DFT results

At the DFT (PBEsol) level, Zr₂AgIn (Pmmm) shows a Poisson's ratio (Hill average) of 0.320, a longitudinal speed of sound in a polycrystal of 4.528 km/s, a transverse speed of sound in a polycrystal of 2.329 km/s and an elastic Debye temperature of 285.4 K.

At the PET-OMAD-S (machine-learned potential) level, Nb₃Rh (Pm3̄n) shows a Poisson's ratio (Hill average) of 0.324, a longitudinal speed of sound in a polycrystal of 5.431 km/s, a transverse speed of sound in a polycrystal of 2.772 km/s and an elastic Debye temperature of 361.9 K.

According to BLYP+U, aluminum vanadate (AlVO₄) (F4̄3m) has a Poisson's ratio (Hill average) of 0.382, a longitudinal speed of sound in a polycrystal of 8.286 km/s, a transverse speed of sound in a polycrystal of 3.624 km/s and an elastic Debye temperature of 436.4 K.

According to DFT (PBEsol), HfOsIrAl (F4̄3m) has a Poisson's ratio (Hill average) of 0.274, a longitudinal speed of sound in a polycrystal of 5.095 km/s, a transverse speed of sound in a polycrystal of 2.844 km/s and an elastic Debye temperature of 380.1 K.

When Rh0.75Ru0.25 (alloy, Fm-3m) is measured, the Debye temperature is 396.9 K (calorimetric, from 1.4 to 4.2 K data, low-temperature specific heat). At the DFT (PBEsol) level, RuRh₃ (Pmmm) shows a Poisson's ratio (Hill average) of 0.242, a longitudinal speed of sound in a polycrystal of 6.689 km/s, a transverse speed of sound in a polycrystal of 3.902 km/s and an elastic Debye temperature of 541.8 K.

At the DFT (PBEsol) level, Sr₂Cu₂InSi (P4mm) (remark: doubtful: two programs disagree under PBEsol) shows a Poisson's ratio (Hill average) of 0.287, a transverse speed of sound in a polycrystal of 2.089 km/s and an elastic Debye temperature of 243.1 K.

According to DFT (PBEsol), MgMo₂S₄ (Fd3̄m) has a Poisson's ratio (Hill average) of 0.457, a longitudinal speed of sound in a polycrystal of 5.266 km/s, a transverse speed of sound in a polycrystal of 1.477 km/s and an elastic Debye temperature of 189.6 K.

At the DFT (PBEsol) level, W₇Ge (Pm3̄) shows a Poisson's ratio (Hill average) of 0.320, a longitudinal speed of sound in a polycrystal of 5.035 km/s, a transverse speed of sound in a polycrystal of 2.589 km/s and an elastic Debye temperature of 345.3 K.

At the DFT (PBEsol) level, YAgZn₂ (Fm3̄m) shows a Poisson's ratio (Hill average) of 0.338, a longitudinal speed of sound in a polycrystal of 4.114 km/s, a transverse speed of sound in a polycrystal of 2.034 km/s and an elastic Debye temperature of 260.6 K.

At the DFT (PBEsol) level, HfVGe2 (Imm2) shows a Poisson's ratio (Hill average) of 0.404, a longitudinal speed of sound in a polycrystal of 4.296 km/s, a transverse speed of sound in a polycrystal of 1.726 km/s and an elastic Debye temperature of 224.6 K.

According to DFT (PBEsol), strontium hexafluorotitanate (SrTiF₆) (Fm3̄m) has a Poisson's ratio (Hill average) of 0.335.

At the HSE12s level, Ca4Ga6O13 (I-43m) shows a Poisson's ratio (Hill average) of 0.356, a longitudinal speed of sound in a polycrystal of 6.211 km/s, a transverse speed of sound in a polycrystal of 2.936 km/s and an elastic Debye temperature of 393.1 K.